* ScMoSbO6 in P-1: r2SCAN+rVV10 mass density 3.56 g/cm3, decomposition energy ΔEd (compound minus competing phases) 53 meV per atom, cohesive energy of the solid 5.76 eV/atom